First-principles data

When Y2Co12Si7 [P-6] is calculated with DFT-r2SCAN, the formation energy from the elements is -0.46 eV atom⁻¹.
When KTiS2 [R-3m] is calculated with DFT-r2SCAN, the formation energy from the elements is -1.59 eV atom⁻¹.
We ran DFT-r2SCAN on TiGaAl [I41/amd] and found that its formation energy from the elements is -0.48 eV atom⁻¹.
When BaPd3P2 [C2/m] is calculated with DFT-r2SCAN, the formation energy from the elements is -0.78 eV atom⁻¹.
When Ba8AgAu5 [I-4] is calculated with DFT-r2SCAN, the formation energy from the elements is -0.61 eV atom⁻¹.
When Ca4Pt3Au [Pmm2] is calculated with DFT-r2SCAN, the formation energy from the elements is -0.94 eV atom⁻¹.
We ran r2SCAN+rVV10 on K3PmDy2Se6 [C2/m] and found that its formation energy from the elements is -2.05 eV atom⁻¹.
We ran r2SCAN+rVV10 on La4SbAs2Se [P2/m] and found that its formation energy from the elements is -1.89 eV atom⁻¹.
We ran r2SCAN+rVV10 on Ba2ScGaS5 [Cmc21] and found that its formation energy from the elements is -2.01 eV atom⁻¹.
We ran DFT-r2SCAN on RbRa2IO6 [R-3] and found that its formation energy from the elements is -1.84 eV atom⁻¹.
We ran DFT-r2SCAN on VRh6Ga5 [Cmmm] and found that its formation energy from the elements is -0.69 eV atom⁻¹.
We ran r2SCAN+rVV10 on Tl2AgBiBr6 [P21/c] and found that its formation energy from the elements is -0.81 eV atom⁻¹.
When Mn22NiC6 [Fm-3m] is calculated with DFT-r2SCAN, the formation energy from the elements is -0.01 eV atom⁻¹.
We ran DFT-r2SCAN on CoNi4Zn [P4/mmm] and found that its formation energy from the elements is -0.06 eV atom⁻¹.
When Y2ZrZn6 [P6/mmm] is calculated with DFT-r2SCAN, the formation energy from the elements is -0.39 eV atom⁻¹.
When Na4FeRhO6 [C2] is calculated with r2SCAN+U, the formation energy from the elements is -1.57 eV atom⁻¹.